DFT results

* the reaction HI* + F* → HF* + I* on W(110): rev-vdW-DF2 (remark: not checked against measurements) ΔE of reaction with adsorbates at infinite separation -0.78 eV
* (0001) surface of ruthenium carrying 4.0 F per nm² on the terrace, etch step *RuO2F + *F → RuO2F2(g) (the Ru is an adatom, and takes F from the terrace), 1.01 nm² cell: r²SCAN+rVV10 (remark: not checked against measurements) ΔEr for forming the separated products 5.53 eV
* CHNH2(ads) → CNH2(ads) + H(ads) on the Mo(321) surface: optB88-vdW//rev-vdW-DF2 (remark: not checked against measurements) ΔE of reaction with adsorbates at infinite separation -0.70 eV
* hydrogen-terminated GaN(000-1) surface, reaction H* + H* → H2(g) (recombinative desorption) at two neighbouring top atoms (N-H and N-H), H on three top atoms in four, 1.05 nm² cell: RPBE//r²SCAN+rVV10 (remark: not checked against measurements; its electronic state is in doubt) reaction energy with products still adsorbed 4.57 eV, ΔE_des of the gaseous product -0.04 eV
* reaction Al(C2H5)Br* → AlBr* + C2H5* on Al-terminated γ-TiAl(110): r²SCAN+rVV10//rev-vdW-DF2 (remark: this method puts whole depositions too far uphill; the slab's lower magnetic state isn't used) ΔE of reaction with adsorbates at infinite separation 0.39 eV
* the reaction HCHO* → HCO* + H* on Ni-terminated δ-Ni2Si(100) (axes b < a < c): rev-vdW-DF2 (remark: not checked against measurements) ΔE of reaction with adsorbates at infinite separation -0.11 eV
* (101) face of α-cristobalite (SiO2) bearing 4.9 single silanols (≡Si–OH) per square nanometre, reaction O-SiH2(NHtBu)* + H → O-SiH(NHtBu)* + H2 (hydrogen abstraction by a radical; following O-H* + SiH2(NHtBu)2 → O-SiH2(NHtBu)* + tBuNH2; the grafted Si is bonded to one O of the surface), 1.63 nm² cell: HSE06-D3(BJ)//r²SCAN+rVV10 with a ωB97M-V cluster correction (remark: not checked against measurements) overall reaction energy ΔE (isolated reactants → isolated products) -0.46 eV, energy of the adsorbed products relative to the separated reactants, prior to desorption -0.52 eV, energy required to desorb the gaseous product 0.06 eV
* Si(100)-(2×1), with one F on each dimer atom, etch step (*Ge)SiF3 + F(g) → *Ge• + SiF4(g) (F• breaking the last Si-Ge back bond, from the Si side; once the site has reacted with 2 F2; Ge in place of two of the site's Si neighbours), 1.18 nm² cell: r²SCAN+rVV10 (remark: not checked against measurements; other bonds change too) overall reaction energy, separated reactants to separated products -4.33 eV, ΔE_rxn (separated reactants → adsorbed products, before desorption) -4.85 eV, energy change on desorption of the gaseous product 0.52 eV
* clean TiN(100), reaction Mo(C6H6)2 → C12H11Mo* + H* (by C-H scission, on the surface's metal atoms), 1.16 nm² cell: r²SCAN+rVV10 (remark: not checked against measurements; a structure isn't fully relaxed) energy of the adsorbed products relative to the separated reactants, with surface annealing -2.59 eV
* non-crystalline HfO2 with 6.7 surface OH groups per square nanometer, reaction O-H* + Hf(NEtMe)4 → O-Hf(NEtMe)3* + HNEtMe (Hf(NEtMe)4 = tetrakis(ethylmethylamido)hafnium) at a full inhibitor layer of butanethiol (bound by BuSH + OH* → C4H9S* + H2O; 3.3 per nm²), 1.19 nm² cell: ωB97M-V//r²SCAN+rVV10 (remark: not checked against measurements; a surface atom is drawn up, over an unknown barrier; one patch of a glass that a learned potential made) reaction energy from the separated reactants to the adsorbed products -0.65 eV
* otherwise H-terminated Ge(001)-2×1 with −1.5% in-plane strain, reaction Cl* + H* → HCl(g) (recombinative desorption) at the two atoms of one dimer (Ge-Cl and Ge-H), 2.48 nm² cell: rev-vdW-DF2//r²SCAN+rVV10 (remark: not checked against measurements) ΔE to the non-interacting products (reaction energy) 1.70 eV, reaction energy with products still adsorbed 1.45 eV, ΔE_des of the gaseous product 0.25 eV
* reaction Ti(CH3CH(CH3)O)3* → Ti(CH3CH(CH3)O)2* + CH3CH(CH3)O* on Si-terminated C49-TiSi2(021) (axes a < c < b): rev-vdW-DF2 (remark: this method puts whole depositions too far uphill; the surface itself rearranges) ΔE of reaction with adsorbates at infinite separation -0.58 eV
* elementary step *SiOC(CH3)(CHC(CH3)(O)) → *acac + *Si over Rh(111), acac: acetylacetonate: r²SCAN+rVV10//rev-vdW-DF2 (remark: not checked against measurements; the slab's lower magnetic state isn't used) ΔE of reaction with adsorbates at infinite separation 0.29 eV
* CHCHCCCHCH* → CHCHCCCH* + CH* on Si-terminated IrSi(011) (b < a < c): r²SCAN+rVV10//rev-vdW-DF2 (remark: not checked against measurements) ΔE of reaction with adsorbates at infinite separation 1.23 eV
* the reaction Ta(NH3)I5* → Ta(NH2)I5* + H* on N-terminated ε-TaN(10-11): rev-vdW-DF2 (remark: this method puts whole depositions too far uphill) ΔE of reaction with adsorbates at infinite separation -1.02 eV
* Al(CH3)3* → Al(CH3)2* + CH3* on Cu(111): optB88-vdW//rev-vdW-DF2 (remark: this method puts whole depositions too far uphill) ΔE of reaction with adsorbates at infinite separation 0.16 eV